Simulation summary

* KNaLi2Ti2Cr2Se8 (space group C2/m): GGA-PBEsol magnetic moment 0.50 μ_B/atom
* Pt2CoNi3Cu2Ru8 (space group I4mm, tetragonal): GGA-PBEsol magnetic moment 0.13 μ_B/atom
* Co2ZnAl3 (space group P4/mmm, tetragonal), (101) facet, 8.2 Å thick film: HSE magnetic moment 0.39 μ_B/atom
* Hf4Co2CuRh (space group P4/mmm): r²SCAN magnetic moment 0.30 μ_B/atom
* VWGe4 (space group P4/mmm, tetragonal), (110) facet, 9.3 Å thick film: r²SCAN magnetic moment 0.28 μ_B/atom
* half-Heusler MnRhSb: LDA magnetic moment 1.03 μ_B/atom; vs experiment: saturation moment per atom 1.21 μB (C1_b half-Heusler)
* Cs2NiCl5 (space group I4mm, tetragonal), (100) facet, 14.4 Å thick film: GGA-PBEsol magnetic moment 0.12 μ_B/atom
* Z-phase TaCrN (space group P4/nmm), (100) surface, 4.5 Å film: TM (remark: doubtful) magnetic moment 0.38 μ_B/atom
* NiCu5 (space group P-3m1, trigonal), (10-10) facet, 4.3 Å thick film: r2SCAN+rVV10 magnetic moment 0.10 μ_B/atom
* Mn6CoGe (space group C2/m, monoclinic): r²SCAN (remark: doubtful) magnetic moment 1.68 μ_B/atom
* Rb3NiO2, (100)-oriented film, approx. thickness 9 Å, Na instead of the outermost Rb: HSE magnetic moment 0.17 μ_B/atom
* MnBiO4 (space group I4_1/amd, tetragonal), (110) facet, 10.2 Å thick film: r²SCAN magnetic moment 0.33 μ_B/atom
* Fe3Ga2, (10-11) film, about 8 Å thick: GGA-PBEsol magnetic moment 1.08 μ_B/atom
* Cu8Al, (100) film, about 8 Å thick ({110} on the underlying cubic axes), with Co for the outermost Cu: GGA-PBEsol magnetic moment 0.51 μ_B/atom
* Mn4FePtNi4 (space group P4/m), (110) surface, 4.7 Å film: HSE magnetic moment 2.41 μ_B/atom
* CmCl3 (space group P6_3/m, hexagonal), (10-10) facet, 12.7 Å thick film: HSE magnetic moment 1.75 μ_B/atom
* MoRu2Co (space group P-6m2, hexagonal), (11-20) facet, 8.1 Å thick film: GGA-PBEsol magnetic moment 0.48 μ_B/atom
* orthorhombic yttrium orthochromite, (001) facet, 5.2 Å thick film: r²SCAN (remark: not the ground state) magnetic moment 0.60 μ_B/atom
* Ta2VFe (space group P4/mmm, tetragonal), (110) facet, 6.5 Å thick film: r²SCAN magnetic moment 0.64 μ_B/atom
* D019 Fe3Ge (space group P63/mmc), (10-10) surface, 4.4 Å film: HSE magnetic moment 2.05 μ_B/atom
* Cs2Ag2CrTe4 (space group C2/m): HSE magnetic moment 0.29 μ_B/atom
* MnSeTe (space group P3m1), sheet, 3 layers: LDA magnetic moment 0.78 μ_B/atom
* CoNi3Cu2 (space group Pmn2_1, orthorhombic): HSE03 magnetic moment 0.72 μ_B/atom
* orthorhombic MnNiGe (space group Pnma, orthorhombic): N12 magnetic moment 0.97 μ_B/atom
* CoNiCu2 (space group R-3m): r2SCAN+SOC magnetic moment 0.51 μ_B/atom
* K2CuVS4 (space group Fddd, orthorhombic), (100) facet, 4.0 Å thick film: HSEsol magnetic moment 0.25 μ_B/atom
* CoPtNi5 (space group R3m), (11-20) surface, 5.1 Å film: GGA-PBEsol magnetic moment 0.80 μ_B/atom
* W4Mn3Cr5Ge2Si2 (space group Fmm2, orthorhombic): GGA-PBEsol magnetic moment 0.15 μ_B/atom
* PtCoNiCu3 (space group Cm): GGA-PBEsol magnetic moment 0.32 μ_B/atom
* AgSnCrSe3 (space group Cmcm, orthorhombic), (110) facet, 10.8 Å thick film: HSE magnetic moment 0.50 μ_B/atom
* ZrTaCoSi2 (space group I-4m2, tetragonal), (100) facet, 7.5 Å thick film: HSE magnetic moment 0.19 μ_B/atom
* RuFeAl2 (space group Fm-3m, cubic): MS-PBEl magnetic moment 0.28 μ_B/atom